Compound	Space group	Theory	Remark	Magnetization M [μB per atom]
hexagonal BaTa3Zn5	P6/mmm	DFT-r2SCAN	the magnetic order is undecided	0.04
trigonal BaLa3O3	P3m1	DFT-r2SCAN	the magnetic order is undecided	0.10
V12Fe5B2	Cmmm	DFT-r2SCAN	-	0.08
trigonal AgTaS3	P31	DFT-r2SCAN	-	0.00